the aqueous cleavage of the Si-As bond of Si(OH)3-AsH2 (a cluster model of arsenic-doped silicon) by HF2⁻, 3 further explicit waters, etchant at 1 mol/L, associative path; r²SCAN-D4/SMD//B3LYP-D4 (remark: this method missed its lab check); G_rel of intermediate 2 after bond scission and attachment of a new group to the center (25 °C, reference: separated reactants) -3.7 kJ mol⁻¹; Gibbs free energy of TS3 (H transfer) relative to the separated reactants at 25 °C -7.4 kJ mol⁻¹